Computed values

(112)-oriented AlIrPtTi surface in I4̄m2, No. 119, outermost layer AlIrPtTi, subsurface AlIrPtTi / r²SCAN / azimuthally averaged tensile surface stress 2.8 N/m
Rb2ZnBr4 in Pnma, (010) surface, ending in Br over Rb2ZnBr2 / r²SCAN+rVV10 / azimuthally averaged tensile surface stress -0.1 N/m
(110)-oriented AgF₅Sn surface in C2/c, No. 15, outermost layer Ag, subsurface F / r²SCAN / azimuthally averaged tensile surface stress 0.0 N/m
(101̄)-oriented Gd₃I₃Mn surface in P2₁/m, No. 11, outermost layer I, subsurface I and Gd / r²SCAN+rVV10 / azimuthally averaged tensile surface stress 0.0 N/m
Ba2SrBN3 in P4/mmm, (101) surface, ending in half a plane of Sr over Ba / r²SCAN (remark: The ionisation energy lies outside the usual range, so it may be wrong) / azimuthally averaged tensile surface stress -0.4 N/m
(010)-oriented N₂OZr₆ surface in Pnnm, No. 58, outermost layer 3 Zr, subsurface ON₂ / r²SCAN / azimuthally averaged tensile surface stress 1.7 N/m
La5Bi2O12 in C2/m, (001) surface, ending in half a plane of Bi over 2 O / r²SCAN / azimuthally averaged tensile surface stress 4.0 N/m
(001)-oriented Cd₂CuGaTe₄ surface in I4̄2m, No. 121, outermost layer a half-occupied layer of Cd, subsurface 2 Te / r²SCAN+rVV10 / azimuthally averaged tensile surface stress 0.1 N/m
(103)-oriented C₂TiV₂ surface in Immm, No. 71, outermost layer V, subsurface TiC₂ / r²SCAN / azimuthally averaged tensile surface stress 3.1 N/m
Ba(PF6)F in P-1, (001) surface, ending in half a plane of F over F and F / r²SCAN / azimuthally averaged tensile surface stress 0.3 N/m
YPdGa2 in Cmcm, (001) surface, ending in Ga over YPd / r²SCAN / azimuthally averaged tensile surface stress 1.0 N/m
(101̄0)-oriented AuCaP surface in P6₃/mmc, No. 194, outermost layer AuP, subsurface 2 Ca / r²SCAN / azimuthally averaged tensile surface stress -0.9 N/m